Within HSE, Si on Hf's site near the interface of monoclinic HfO2(001) on amorphous SiO2 (depth 1.3 Å into m-HfO2 measured from interface 1, 7 O neighbours) (remark: one site in one model; a metastable level; this method missed its lab check) is found to have a CTL (+1/0) relative to the m-HfO2 VBM of 0.98 eV, an E_CBM(monoclinic HfO2) − ε(+1/0) of 4.70 eV, a (+1/0) charge transition level above the VBM of amorphous SiO2 of 1.52 eV, a depth of the (+1/0) defect level below the conduction band edge of amorphous SiO2 of 5.95 eV, a CTL (0/-1) relative to the m-HfO2 VBM of 5.46 eV and an E_CBM(monoclinic HfO2) − ε(0/-1) of 0.22 eV.